Formula  Symmetry  System  Method  Remark  Result
CdSiAs2(110) [I-42d] grown on Pb2ZrTiO6(100) [I4mm] [perovskite (110)]  -  -  r²SCAN+rVV10  -  ideal work of separation 0.75 J/m²; interface dipole (ID) 1.67 eV
orthorhombic BFe3  Cmcm, orthorhombic  -  r²SCAN + spin-orbit coupling  -  local orbital moment on B for spin quantisation along the a axis -0.002 μB; m_orb(B) for M ∥ c -0.002 μB
tetragonal perovskite BaO3Ti  -  Co dopant on a Ti site  r²SCAN with HSE06 band edges  By its imaginary polar vibration the perfect crystal would distort at 0 K, and these numbers are for the undistorted form  ZPL (h⁺ capture at q = -2) 1.66 eV; Franck–Condon relaxation energy on hole trapping by the -2 charge state 0.74 eV; mean phonon energy Eph for capture of a hole by the -2 charge state 68 meV; lower bound on the Huang–Rhys factor S for hole capture in charge state -2 10.9; classical NMP hole-capture barrier (initial charge state -2) 0.29 eV; free-to-bound emission peak (radiative hole capture, initial q = -2) 0.92 eV
orthorhombic NiPtRh  Cmcm, orthorhombic  -  r2SCAN  -  principal EFG component Vzz at the Pt site 0.38 ×10²¹ V/m²; EFG asymmetry parameter η at the Pt site 0.55
monoclinic Al3Pd7  C2/m, monoclinic  -  r2SCAN  -  hyperbolic bandwidth 0.00 eV
a-Fe66B24Si10  -  -  r2SCAN  a learned potential made the glass  Young modulus 158.339 GPa
Sr2Zn2Sb2O  P63/mmc  electrons  r²SCAN + spin-orbit coupling  The undoped crystal's own electrons and holes change the coefficient by 10 μV/K or more up to 10¹⁸ per cm³ at 900 K, and the second set's often at heavier doping and lower temperature too. Those values hang on the gap, and on giving electrons and holes the same relaxation time. r2SCAN usually makes a gap too narrow. HSE06 gives these bands a gap of 0.94 eV  (S²σ/τ)_max at room temperature 13 ×10¹⁰ W/(m K² s); (S²σ/τ)_max at T = 600 K 34 ×10¹⁰ W/(m K² s); (S²σ/τ)_max at T = 900 K 58 ×10¹⁰ W/(m K² s)
C2/m Ni3Sn4(100) on Fm-3m LaMg3(100)  -  -  r²SCAN+rVV10  the work of separation and contact potential missed their lab checks  ideal work of separation 2.38 J/m²; contact potential difference V_CPD 1.23 eV
tetragonal F5Np  I4/m, tetragonal  -  r²SCAN+rVV10  -  neptunium 6d occupation number per atom 1.2; VBM-referenced center of mass of the occupied Np 6d partial DOS -4.84 eV; neptunium 5f occupation number per atom 3.5; VBM-referenced center of mass of the occupied Np 5f partial DOS -1.85 eV; fluorine 2p occupation number per atom 5.3; VBM-referenced center of mass of the occupied F 2p partial DOS -3.92 eV
YNiPt  Imma  -  r2SCAN  -  principal EFG component Vzz at the Pt site -26.3 ×10²¹ V/m²; EFG asymmetry parameter η at the Pt site 0.26
Li2GeO3  Cmc21  Li on Ge's site, in the growth that favours it most  r²SCAN with HSE06 band edges  -  formation energy with the Fermi level at midgap 3.09 eV
hexagonal CuGaMn  P63/mmc, hexagonal  -  r²SCAN + spin-orbit coupling  -  magnetic anisotropy energy density 0.46 MJ/m³; magnetic anisotropy energy (MAE) 0.12 meV per magnetic atom
trigonal Ge2PdPt2Sr  P-3m1, trigonal  -  r2SCAN  -  principal EFG component Vzz at the Pt site 5.86 ×10²¹ V/m²; EFG asymmetry parameter η at the Pt site 0.00
monoclinic AuPd6SbSr2  C2/m, monoclinic  197Au Mössbauer parameters  r2SCAN  -  nuclear quadrupole splitting of Au -4.01 mm/s; principal EFG component Vzz at the Au site -37.5 ×10²¹ V/m²; EFG asymmetry parameter η at the Au site 0.23
tetragonal Ca2CuFeO3S  P4/nmm, tetragonal  -  r²SCAN + spin-orbit coupling  -  m_orb(Fe) for M ∥ c 0.016 μB; Fe orbital moment for magnetization along [110] 0.017 μB
tetragonal Cl5Hg2Pa  I4/mmm, tetragonal  -  r²SCAN+rVV10  -  visible light transmittance of a 10 nm film 89 %
HfTi2Au6  C2/m  -  r2SCAN  -  principal EFG component Vzz at the Hf site -3.00 ×10²¹ V/m²; EFG asymmetry parameter η at the Hf site 0.29; size of the Hf NMR quadrupolar coupling CQ 244 MHz; highest ν_NQR(Hf) 51.9 MHz
monoclinic AgBa6Bi2I3  C2/m, monoclinic  -  r²SCAN+rVV10  -  magnetic moment 0.00 μB per atom
hexagonal AuGaU  P63/mmc, hexagonal  -  r2SCAN  -  principal EFG component Vzz at the Au site 2.92 ×10²¹ V/m²; EFG asymmetry parameter η at the Au site 0.17; size of the Au NMR quadrupolar coupling CQ 38.6 MHz; highest ν_NQR(Au) 19.4 MHz
VCoPd6  P4/mmm  -  r²SCAN + spin-orbit coupling  -  m_orb(V) for M ∥ c 0.022 μB; local orbital moment on V for spin quantisation along the a axis 0.021 μB
tetragonal AuGe4La2Zn3  P-4m2, tetragonal  -  r2SCAN  -  size of the Au NMR quadrupolar coupling CQ 136 MHz; highest ν_NQR(Au) 67.8 MHz
orthorhombic Ga5P3STe2  Pmm2, orthorhombic  -  r2SCAN  -  Ga a-axis RMS displacement at 298 K 0.096 Å; rms displacement u_rms of Ga along [010] at T = 298 K 0.090 Å; rms vibrational amplitude of gallium in the c direction at 298 K 0.097 Å; P a-axis RMS displacement at 298 K 0.085 Å; rms displacement u_rms of P along [010] at T = 298 K 0.085 Å; rms vibrational amplitude of phosphorus in the c direction at 298 K 0.087 Å
orthorhombic B2BaO13S3  Pnma, orthorhombic  -  r2SCAN  -  S a-axis RMS displacement at 298 K 0.090 Å; rms displacement u_rms of S along [010] at T = 298 K 0.097 Å; rms vibrational amplitude of sulfur in the c direction at 298 K 0.077 Å; O a-axis RMS displacement at 298 K 0.118 Å; rms displacement u_rms of O along [010] at T = 298 K 0.124 Å; rms vibrational amplitude of oxygen in the c direction at 298 K 0.104 Å
cubic Ba2O6SnZr  Fm-3m, cubic  conduction electrons  HSE06 + spin-orbit coupling  -  thermoelectric power (TEP) at room temperature with doping of 1e+18 per cubic centimetre -485 μV/K; thermoelectric power (TEP) at room temperature with doping of 1e+19 per cubic centimetre -290 μV/K; thermoelectric power (TEP) at room temperature with doping of 1e+20 per cubic centimetre -118 μV/K; thermoelectric power (TEP) at room temperature with doping of 1e+21 per cubic centimetre -43 μV/K
monoclinic IrLi2MgO4  P2/m, monoclinic  -  r2SCAN  -  magnon stiffness 134 meV Å²; magnetic exchange stiffness (Aex) 0.72 pJ/m
BaHf2O5  C2/m  Nb on Hf's site, site 4i at 0.46 0 0.29, in the growth that favours it most  r²SCAN with HSE06 band edges  -  E_f(q = +1, EF = E_VBM) -3.43 eV; E_f(q = 0, EF = E_VBM) 0.51 eV; E_f(q = -1, EF = E_VBM) 4.99 eV; E_f(q = -3, EF = E_VBM) 15.42 eV
monoclinic Co7Ge3  C2/m, monoclinic  -  r²SCAN + spin-orbit coupling  -  magnetic anisotropy energy density 0.12 MJ/m³; magnetic anisotropy energy (MAE) 0.012 meV per magnetic atom; magnetic anisotropy field HK 0.30 T; magnetic hardness parameter √(K/(μ₀M_s²)) 0.39; theoretical maximum energy product 170 kJ/m³
triclinic C14H26MnO20S2  P-1, triclinic  -  r²SCAN + spin-orbit coupling  -  magnetic anisotropy energy density 0.0040 MJ/m³; magnetic anisotropy energy (MAE) 0.014 meV per magnetic atom
ScAu2Ga  P63/mmc  -  r2SCAN  -  size of the Au NMR quadrupolar coupling CQ 72.6 MHz; highest ν_NQR(Au) 36.3 MHz
tetragonal As2FeO8Y  I-4m2, tetragonal  -  r²SCAN + spin-orbit coupling  -  Fe orbital moment for magnetization along [110] 0.018 μB; m_orb(Fe) for M ∥ c 0.017 μB
triclinic STe  P1, triclinic  evaluated at temperature T = 300 K  r²SCAN+rVV10  -  frequency below which phonons contribute 50% of κL in 100 nm grains 36 cm⁻¹; frequency below which phonons contribute 90% of κL in 100 nm grains 72 cm⁻¹
triclinic Ag2S6TaV2  P-1, triclinic  -  r2SCAN  -  Weiss constant θ -43 K